Calculated properties

Q: What does PBEsol + Boltzmann transport with a constant mean free path give for LaFe4P12 (lanthanum iron phosphide) [Im-3, No. 204] (r²SCAN geometry) (remark: the same calculation in r2SCAN missed its lab check)?
A: The apparent charge-carrier density from the modulus of the mean Hall constant at 295 K is 1.10 ×10²² cm⁻³ and the carrier Hall mobility normalised to a mean free path of 1 nm at 295 K is 1.56 cm²/(V s).

Q: What does PBE0-D3(BJ) give for the gas-phase reaction SiMe3(vinyl) → SiHMe3 + C2H2 (remark: not checked against measurements)?
A: The ΔH_rxn at 298 K is 200.8 kJ mol⁻¹ and the reaction entropy change at 298 K, 1 bar is 137 J/(mol K).

Q: What does rev-vdW-DF2//r2SCAN+rVV10 give for HfCl4 adsorbed on clean NiSi(010) facet (space group No. 62 in the Pnma setting, shortest lattice vector b) (1.13 nm² surface unit cell) (remark: not checked against measurements; includes a rearrangement of the surface; the slab has a lower form)?
A: The molecular adsorption energy (negative if bound) is -1.68 eV.

Task: estimate the HISS result for N on O's site in amorphous InGaZnO4 (at an O site originally bonded to Zn at 1.91 Å, In at 2.09 Å, In at 2.18 Å, In at 2.27 Å, Fermi level at the conduction band minimum, against ½N2 and ½O2) (remark: a learned potential made the glass; not checked against measurements, and a related check on crystals missed; a single hole may be bound too weakly; one site in one model).
Answer: formation energy of the defect in the 0 charge state 4.97 eV

Q: What does PBE0-D3(BJ)//ωB97X-D3(BJ) give for gaseous iPr-fmd (name: the neutral radical of the N,N'-diisopropylformamidinato ligand) (remark: not checked against measurements)?
A: The vertical IE is 8.85 eV, the adiabatic ionization potential with rearrangement of the cation is 5.69 eV, the vertical electron affinity is 1.70 eV and the E(neutral) − E(anion) at the anion's equilibrium geometry is 1.97 eV.

Task: estimate the r2SCAN + T-matrix and Boltzmann transport result for a Fe interstitial defect in diamond (C) (net charge +1, 1 unpaired e⁻, 1E20 defects/cc, free-carrier scattering omitted) (remark: this method missed its lab check on dopants that give free carriers; leaves out scattering by the defect's spin or reorientation).
Answer: average rate of phonon scattering by defects at 4 THz 3.5 ns⁻¹, average rate of phonon scattering by defects at 6 THz 41 ns⁻¹, average rate of phonon scattering by defects at 8 THz 510 ns⁻¹, average rate of phonon scattering by defects at 12 THz 190 ns⁻¹, average rate of phonon scattering by defects at 16 THz 220 ns⁻¹ and average rate of phonon scattering by defects at 24 THz 210 ns⁻¹

Task: estimate the r2SCAN with HSE06 band edges result for substitutional B on the Ti site in rutile TiO2 [P4_2/mnm, No. 136] (μ_i = μ_i(pure element) for every species) (remark: not checked against measurements).
Answer: formation energy (E_F = E_g/2) 4.38 eV and stable charge state q at midgap E_F -1 e

Q: What does CCSD(T)//ωB97X-D3(BJ) give for gaseous Si(vinyl)Cl2 (name: dichloro(vinyl)silicon) (remark: not checked against measurements)?
A: The vertical IE is 8.28 eV, the adiabatic ionisation potential (AIP) is 7.10 eV, the vertical electron affinity is 1.44 eV, the electron affinity (adiabatic) is 2.33 eV and the E(neutral) − E(anion) at the anion's equilibrium geometry is 3.19 eV.